Simulation summary

HSE06 predicts that a random solid solution of Ge$_{0.75}$Pb$_{0.25}$Se [Pnma] has a calculated bandgap of 1.45 eV.